Calculated properties

crystal & space group & method & remark & result \\
\hline
orthorhombic AuCsHgS$_{2}$ & Cmme, orthorhombic & MGGAC & - & electron effective mass 0.58 m_e \\
trigonal CdHgMg$_{2}$Se$_{4}$ & P3, trigonal & MS0 & doubtful: it includes the strain energy of another functional's geometry & formation energy -0.90 eV/atom \\
rhombohedral AgAl$_{6}$Co & R$\bar{3}$, rhombohedral & PET-OMat-S (machine-learned potential) & - & lowest optical phonon at the zone centre (negative if imaginary) -79.39 cm⁻¹ \\
LuInSn2 & P4/nmm & r2SCAN & - & volume 24.6 Å³/atom \\